DFT results

| compound | symmetry | case | functional | remark | result |
|---|---|---|---|---|---|
| α-quartz SiO2(0001) with 9.7 geminal silanols per nm² | - | band of the O-H stretch of weakly hydrogen-bonded OH bonded to Si (one mode per cell) at the reacting site after the step O-H* + HfCl4 → O-HfCl3* + HCl, 1.4 nm² cell | r2SCAN+rVV10 | the product may have lower forms | mean length of the stretching bonds 0.965 Å; Cartesian force constant between the bond's two atoms (along the bond) 47.8 eV/Å²; hydrogen-bond length from H to Cl 2.69 Å |
| non-crystalline Ga-Zn oxide of metal composition Ga:Zn = 2:1 | - | O atom (neighbours Ga at 1.84 Å (which has 4 O), Ga at 1.86 Å (4 O), Zn at 1.96 Å (4 O)), pristine structure from quench run 5, 1 eV line broadening, absolute energy scale set by the measured peak of ZnO | r2SCAN with half a core hole | not checked against measurements; a learned potential made the glass | peak cross-section of the O K-edge absorption (1st of 2 peaks) 1.38 Mb; peak cross-section of the O K-edge absorption (2nd of 2 peaks) 0.43 Mb |
| am-In2O3 | - | O atom (bonded to 3 In; 3.65 Å from the defect) at an O vacancy (charge +2; the missing O was bonded to 3 In; nearest metals In at 2.0 Å, In at 2.1 Å, In at 2.2 Å, In at 3.4 Å and In at 3.6 Å) | LAK on r2SCAN geometries | such values missed their lab check; a learned potential made the glass | quadrupole coupling C_Q of ¹⁷O 3.82 MHz |
| non-crystalline In-Zn oxide of metal composition In:Zn = 1:5 | - | Zn atom (bonded to 4 O; to 5 O without the defect; 3.77 Å from the defect) at interstitial H (charge -1; as a hydroxyl; nearest metals Zn at 2.2 Å, Zn at 2.3 Å, Zn at 2.4 Å, Zn at 2.4 Å and Zn at 2.5 Å) | r²SCAN | such values missed their lab check; a learned potential made the glass; metals trap two of the electrons, and in HSE06 such forms are almost never as stable as charge +1; includes a lasting rearrangement of the glass | quadrupole coupling C_Q of ⁶⁷Zn -13.4 MHz; field-gradient asymmetry η 0.41 |
| niobium phosphide | I41md, #109 | suspended (100)-oriented film, 0.67 nm in thickness,, 4 atomic planes, ordered array of 2.6 N adatoms per nm² on the upper surface, at 300 K, current flow in the [001] direction | r²SCAN | not checked against measurements; magnetic here, unlike the bulk, perhaps spuriously; functionals differ widely on its moments | ballistic conductance per width (Fermi level shifted by -0.2 eV) 1.30 G₀/nm; ballistic conductance per width (Fermi level shifted by -0.1 eV) 1.67 G₀/nm; ballistic conductance per width (Fermi level shifted by +0.1 eV) 2.14 G₀/nm; ballistic conductance per width (Fermi level shifted by +0.2 eV) 1.96 G₀/nm |
| amorphous In-Ga-Zn oxide (In:Ga:Zn = 2:3:1) | - | O atom (bonded to 3 Ga; 2.28 Å from the defect) at an O vacancy holding two H (charge +2; as one H on metal and a hydroxyl; the missing O was bonded to 2 In and 2 Ga; nearest metals Ga at 1.9 Å, Ga at 2.4 Å, In at 2.5 Å, In at 3.0 Å and In at 3.4 Å) | r²SCAN | such values missed their lab check; a learned potential made the glass | quadrupole coupling C_Q of ¹⁷O 3.88 MHz; field-gradient asymmetry η 0.83 |
| Pd at the Σ11 (332)[1-10] symmetric tilt grain boundary in bcc Mo | - | one solute atom per 0.93 nm² | GGA-PBEsol | only its sign in r2SCAN was checked against measurements | Rice-Wang change in the work of separation per solute atom (negative if embrittling) (solute at its most stable site on either fracture surface) -0.31 eV |
| short-circuited Ir/PbTiO3/Ir heterostructure (tetragonal P4mm film, all layers (001)-oriented) | - | 16 cation planes, TiO2/PbO terminated (bottom/top), fcc Ir electrodes strained to the film, abrupt monodomain model | LDA on r2SCAN+rVV10 geometries | not checked against measurements | energy difference between the polarities (polarized up minus down) -0.41 J/m² |
| am-Ga2O3 | - | O atom (bonded to 3 Ga; 3.86 Å from the defect) at interstitial H (charge +1; as a hydroxyl; nearest metals Ga at 2.4 Å, Ga at 2.7 Å, Ga at 3.1 Å, Ga at 3.3 Å and Ga at 3.3 Å) | HSE06 on r2SCAN geometries | such values missed their lab check; a learned potential made the glass | quadrupole coupling C_Q of ¹⁷O 6.03 MHz |
| BSG (Si30B8O72, B:Si = 4:15) | - | reaction B-O + H2 → B-H + H-O of one molecule with one B-O bond, for cleavage of an individual 1.37 Å B–O bond chosen for a low-lying transition state, target B bearing 3 O, departing O shared by 1 B and 1 Si, bridging angle 125° | r2SCAN on r2SCAN+rVV10 geometries | the same calculation in r2SCAN+rVV10 missed its lab check on reaction energies; the glass is a bond-switching model; the attacked bond doesn't fully break | reaction energy (from the free gas and the empty glass, negative if favourable) 0.97 eV |
| amorphous InGaZnO4 generated with a cooling rate of 3 K/ps | - | O atom (neighbours Ga at 1.86 Å (which has 4 O), Ga at 1.87 Å (5 O), In at 2.17 Å (6 O); 2.9 Å from the defect) at an O vacancy holding one H (charge +1; as H on metal; the missing O was bonded to 1 In, 1 Ga and 1 Zn; nearest metals Zn at 1.8 Å, In at 2.0 Å, Ga at 2.5 Å, Ga at 3.3 Å and In at 3.7 Å) | r²SCAN | such values missed their lab check; a learned potential made the glass; the sign means little, as η is near 1 | quadrupole coupling C_Q of ¹⁷O -4.13 MHz; field-gradient asymmetry η 0.97 |
| initially bare CoSi2(111), ending in a Si-Co-Si trilayer, after adsorbing 12.8 Br per nm² | - | reaction 1/2 Br2(g) → Br(surface), 1.10 nm² cell | rev-vdW-DF2//r2SCAN+rVV10 | not checked against measurements; a rebuilt layer, which a real surface needn't reach | mean reaction energy (from zero up to this coverage) -1.32 eV; mean reaction energy (from 8.2 per nm² up to this coverage) -0.65 eV |
| HfB2 | P6/mmm | interstitial Co | optB86b-vdW on r2SCAN geometries | not checked against measurements; may not be converged with the cell's size; it pushes an atom of B off its site | solution energy (against bulk Co) 6.43 eV |
| interstitial O near the interface of amorphous Al2O3 on amorphous InGaZn4O7 | - | 6.7 Å into the amorphous InGaZn4O7 from interface 1, bonded to 2 O at charge +2, bonded to 1 Ga + 1 In + 2 Zn at charge -2 | HSE | one site in one model; a metastable level; the glass itself may hold the carrier; this method missed its lab check | transition level above valence band of amorphous Al2O3 (+1/0) 0.51 eV; transition level below conduction band of amorphous Al2O3 (+1/0) 4.93 eV; transition level above valence band of amorphous InGaZn4O7 (0/-1) 2.09 eV; transition level below conduction band of amorphous InGaZn4O7 (0/-1) 0.38 eV; transition level above valence band of amorphous Al2O3 (0/-1) 1.75 eV; transition level below conduction band of amorphous Al2O3 (0/-1) 3.68 eV |
| H-covered Si(001)-2×1 | - | neutral Sb atom on Si's site, 2.36 nm² cell | rev-vdW-DF2//r2SCAN+rVV10 | r2SCAN+rVV10 missed its lab check; a state is metallic, and so sensitive to the k-mesh | segregation energy from the ninth atomic layer to the top atomic layer (negative if favourable) 0.31 eV; segregation energy from the ninth atomic layer to the second atomic layer (negative if favourable) -0.06 eV; segregation energy from the ninth atomic layer to the third atomic layer (between the dimer rows) (negative if favourable) -0.06 eV; segregation energy from the ninth atomic layer to the third atomic layer (under a dimer row) (negative if favourable) 0.08 eV; segregation energy from the ninth atomic layer to the fourth atomic layer (between the dimer rows) (negative if favourable) -0.08 eV; segregation energy from the ninth atomic layer to the fourth atomic layer (under a dimer row) (negative if favourable) 0.13 eV |
| Si0.25Ge0.75(001)-2×1:H (termination intact outside the reaction site) | - | band of the rock of BH2 bonded to two Si (mixed with the twist of BH2 bonded to two Si; one mode per cell) at the reacting site after the step B2H6(g) → BH3* + BH3(g) (at the two atoms of one dimer (bare Si and bare Si)), 2.5 nm² per periodic cell | GGA-PBEsol | not checked against measurements; the product may have lower forms | infrared intensity (per cell, field normal to the surface) 0.0 km/mol |
| HZO | Pc, #7 | Ti-H pair (Ti(Hf)–H(i)), polar orthorhombic phase, Hf and Zr in alternate (001) planes, charge -3, spin 1, about C1 symmetry, nucleus: Hf with 7 O at 2.06 to 2.23 Å, 3.47 Å from the atom with the most spin | DD-PBE0 on HSE06 geometries | - | net spin on the atom (in its Voronoi cell) 0.006 electrons |
| amorphous In-Ga-Zn oxide (In:Ga:Zn = 3:2:1) | - | O atom (bonded to 1 In, 1 Ga and 1 Zn; 3.83 Å from the defect) at an O vacancy holding one H (charge +1; as H on metal; the missing O was bonded to 1 Ga and 3 Zn; nearest metals Ga at 1.8 Å, Zn at 2.1 Å, Zn at 2.4 Å, Zn at 2.5 Å and In at 3.2 Å) | LAK on r2SCAN geometries | such values missed their lab check; a learned potential made the glass | quadrupole coupling C_Q of ¹⁷O 4.57 MHz |
| Zn0.67Mg0.33O in the NaCl (B1) structure containing 8.33% calcium on the metal sites | - | zero stress, one Zn28Mg16Ca4O48 special quasirandom structure (SQS) | HSE06 on r2SCAN+rVV10 geometries | the same calculation in r2SCAN+rVV10 missed its lab check | energy relative to the wurtzite phase 80.9 meV per formula unit |
| excess Mo atom in non-crystalline Y2O3 | - | q = +1 e, Fermi level in mid-gap, arithmetic mean over the global-minimum sites of the cells | r2SCAN+rVV10 on r2SCAN geometries | not checked against measurements; a learned potential made the glass; the glass settled further in some cells | solution energy (against bulk Mo) 1.99 eV; solution energy (against a free Mo atom) -4.00 eV |
| α-titanium | - | Nb-vacancy pair (Nb(Ti)–V(Ti)), in the most stable geometry along its diffusion pathway | r²SCAN | a rival form or path lies close; the same calculation in PBEsol missed its lab check | relaxation volume -5.6 Å³ |
| otherwise clean InN(10-10) | - | reaction H* + H* → H2(g) (recombinative desorption) at two bonded surface atoms (In-H and N-H), 1.61 nm² cell | transition-state theory on r2SCAN+rVV10 | this method missed its lab check on barriers | log10 of the rate constant of crossing the barrier in s⁻¹ (400 °C) -4.1; log10 of the rate constant of crossing the barrier in s⁻¹ (550 °C) -0.9; log10 of the rate constant of crossing the barrier in s⁻¹ (700 °C) 1.3 |
| Si0.5Ge0.5(100) (2×1) reconstruction with one Cl on each atom of the dimers | - | etch step Cl(g) → Cl (on the site's own Ge), with none of the surface's bonds parted, though Ge-Ge is stretched to 3.0 Å (the first reaction of Cl• near the Ge-Si dimer bond of (*Ge)2(*SiCl)GeCl), one Ge whose initial neighbour distances are Cl 2.16, Ge 2.44, Ge 2.45, Si 2.47 Å, in a 1.22 nm² cell | r2SCAN+rVV10 | a structure isn't fully relaxed; its electronic state is in doubt; one random arrangement of the alloy | length of the new Ge-Cl bond in the product 2.24 Å |
| Sr-doped, O-deficient tetragonal Hf0.75Zr0.25O2 (P42/nmc) with Sr on 6.25% of cation sites and compensating vacancies on 3.12% of O sites | - | zero stress, one Hf23Zr7Sr2O62 special quasirandom structure (SQS) | r²SCAN | the same calculation in r2SCAN+rVV10 missed its lab check; the tetragonal cell is distorted, and is tetragonal only on average | energy relative to the polar Pca21 phase -15.0 meV per formula unit |